First-principles data

Cs2Co3CrF12 [R-3m] by r2SCAN+U → local magnetic moment on Co 2.84 μB, local magnetic moment on Cr -2.39 μB